Ag2CdGeTe4 (I-4) by r2SCAN → r2SCAN Boltzmann-transport lattice thermal conductivity κ_l along the best-conducting direction at room temperature 1.12 W/m·K